Simulation summary

Task: estimate the DFT (LDA) result for Fe substituting for Mo in 2H-MoS2 (P63/mmc) (1 in 8).
Answer: net μ_spin per cell 2 μ_B and maximum site-projected spin moment 1.799 μ_B

Q: What does DFT-PBE give for a neutral Sb vacancy in In2Al2As3Sb (R3m) (32-atom cell) (remark: doubtful)?
A: The net μ_spin per cell is 0.440 μ_B and the maximum site-projected spin moment is 0.090 μ_B.

Q: What does DFT-PBE give for Ag substituting for Zn in HgZnSeTe (R3m) (1 in 7) (remark: doubtful)?
A: The net μ_spin per cell is 0.000 μ_B and the maximum site-projected spin moment is 0.000 μ_B.

Task: estimate the DFT-PBEsol result for a neutral In vacancy in Mg2In3AlO8 (R-3m) (28-atom cell).
Answer: net μ_spin per cell 3 μ_B and maximum site-projected spin moment 0.366 μ_B

Q: What does DFT (LDA) give for N-site C (site 7 of 8) in monoclinic GeSi5N8 (Pm) (6.25% C substitution)?
A: The net μ_spin per cell is 1 μ_B and the maximum site-projected spin moment is 0.217 μ_B.

Task: estimate the LAK result for P substituting for O (next to 2 Si and 1 Ti) in TiGeSi2O8 (Immm) (1 in 24).
Answer: net μ_spin per cell 1 μ_B and maximum site-projected spin moment 0.398 μ_B

Task: estimate the AM05 result for Sn substituting for Al (site 1 of 2) in InAl2As3 (P3m1) (under -1% of biaxial strain in the (0001) plane ({111} on the underlying cubic axes), 1 in 8) (remark: doubtful).
Answer: net μ_spin per cell 0.241 μ_B and maximum site-projected spin moment 0.046 μ_B

Q: What does vdW-DF give for a neutral Ti vacancy defect in orthorhombic TiGeO4 (Cmmm) (cell size N_atoms = 24) (remark: doubtful: the moment doesn't fit the electron count, so bands are partly filled on this k-mesh)?
A: The net μ_spin per cell is 3.527 μ_B and the maximum site-projected spin moment is 0.647 μ_B.

Q: What does PBE+D3 give for a neutral As vacancy defect (site 4 of 5) in monoclinic In4AlAs5 (Cm) (cell size N_atoms = 30) (remark: doubtful: the moment doesn't fit the electron count, so bands are partly filled on this k-mesh)?
A: The net μ_spin per cell is 0.514 μ_B and the maximum site-projected spin moment is 0.106 μ_B.

Q: What does PBE+D3(BJ) give for a neutral Te vacancy (site 2 of 2) in Mo2SSeTe2 (P3m1) (24-atom cell) (remark: doubtful)?
A: The net μ_spin per cell is 0.125 μ_B and the maximum site-projected spin moment is 0.033 μ_B.

Task: estimate the rev-vdW-DF2 result for a neutral native Ge interstitial in trigonal GeBi4Te7 (P-3m1) (cell size N_atoms = 36).
Answer: net μ_spin per cell 0.049 μ_B and maximum site-projected spin moment 0.003 μ_B

Task: estimate the DFT-PBEsol result for a neutral Zn vacancy defect in smithsonite (zinc carbonate) (cell size N_atoms = 40) (remark: doubtful: the moment doesn't fit the electron count, so bands are partly filled on this k-mesh).
Answer: net μ_spin per cell 1.81 μ_B and maximum site-projected spin moment 0.095 μ_B

Q: What does SCAN give for Lu-site Zr in trigonal LuGaO3 (P3m1) (-3.6% biaxial strain in the (0001) plane (indexed on the ordered cell), 25% Zr doping) (remark: doubtful)?
A: The net μ_spin per cell is 0.079 μ_B and the maximum site-projected spin moment is 0.005 μ_B.

Task: estimate the MS2 result for S-site I in tetragonal CuBS2 (I-42d) (1/16 substitution).
Answer: net μ_spin per cell 1 μ_B and maximum site-projected spin moment 0.179 μ_B

Q: What does DFT-PBEsol give for a neutral Ta-on-Ga antisite defect in orthorhombic Cd2GaTaP4 (Pmm2) (cell size N_atoms = 32) (remark: doubtful)?
A: The net μ_spin per cell is 0.360 μ_B and the maximum site-projected spin moment is 0.041 μ_B.

Q: What does DFT (LDA) give for S-site As (site 3 of 3) in trigonal Sn2S3Se (P3m1) (1/12 substitution) (remark: doubtful)?
A: The net μ_spin per cell is 0.008 μ_B and the maximum site-projected spin moment is 0.001 μ_B.